Calculated properties

Formula; System; Functional; Remark; Ionisation energy (mean of both faces) [eV]; Electron affinity (mean of both faces) [eV]; Computed band gap (counting any surface states) [eV]
a free-standing (001) film of 2 cation layers cut from tetragonal (P42/nmc) HfO2; indexed on a 3.6 × 3.6 × 5.2 Å cell, bare, held to its symmetry; HSE06 on r2SCAN+rVV10 geometries; "not checked against measurements; keeps its phase only while its symmetry is held; the k-mesh can miss a band edge"; 8.44; 2.79; 5.64
unsupported (101) nanosheet comprising 5 cationic layers of t-ZrO2 (P42/nmc); indices w.r.t. 3.6×3.6×5.2 Å cell, O swapped for 2 F on both sides, 2× per side per 45 Å²; one-shot HSE06 on r2SCAN+rVV10 orbitals and geometries; "not checked against measurements; the k-mesh can miss a band edge"; 9.89; 3.88; 6.01
slab model of the monoclinic Hf0.5Zr0.5O2 (100) surface (P21/c, free-standing, 6 cation layers); alternating Hf and Zr planes, 2 H2O adsorbed per 27 Å² cell on each surface; r2SCAN+rVV10; "not checked against measurements; sensitive to the arrangement of H; the k-mesh can miss a band edge"; 6.79; 2.39; 4.40